DFT results

Compound; Case; Theory; EA [eV]
Sn2GeSe6; free-standing 2D crystal, +6% biaxial strain in its plane; HSE06@PBE; 5.5
ScTeCl; free-standing 2D crystal; GGA-PBE; 4.9